hydroxylated monoclinic HfO2(-111), with 2.3 terminal OH and 2.3 bridging OH per nm², surface O atom (bonded to 2 H and Hf; donating an H bond to F; 0.5 Å above the adsorbate-free surface's top heavy atom) beside reacted HF (split into F (on Hf) and H (on O)), coverage 0.76 per nm² by r2SCAN+rVV10 (remark: other products may be lower) -> minimum bond distance r_min(O–H) 0.97 Å, largest bonded O–H distance 0.98 Å, O–Hf bond length 2.27 Å, H-bond distance between its own H and the accepting F atom 1.74 Å